First-principles data

rhombohedral In₆BP₂Sb₅ in R3m, no. 160 / DFT-r2SCAN / energy of formation 0.03 eV/atom